First-principles data

compound; symmetry; system; functional; remark; result
NbW2CN2; P3m1, #156; under 2 GPa pressure; DFT-PBEsol; -; average volume per atom 12.2 Å3/atom
MoSeTe; -; sheet, -1.5% biaxial strain in its plane; DFT (LDA); doubtful; work function φ 4.94 eV